Simulation summary

crystal, symmetry, case, method, remark, formation energy [eV]
SrRh4P3, "P4/mmm, tetragonal", "neutral Sr vacancy (V_Sr), 32-atom simulation cell, with respect to the elemental phases", PBEsol, -, 3.2
Cd3ZnO4, Cmmm, "neutral O vacancy (next to 4 Cd and 2 Zn), 32-atom cell, from the pure elements", MACE-MPA-0 (machine-learned potential), -, 3.1
CsRbTe3, "Cc, monoclinic", "neutral Te vacancy (V_Te) (site 3 of 3), 30-atom simulation cell, with respect to the elemental phases", HSE06, doubtful: it includes the strain energy of another functional's geometry, 0.5
Rb2K2OBr2, "I4/mmm, tetragonal", "neutral K self-interstitial (K_i), 35-atom simulation cell, with respect to the elemental phases", SevenNet-0 (machine-learned potential), -, 0.3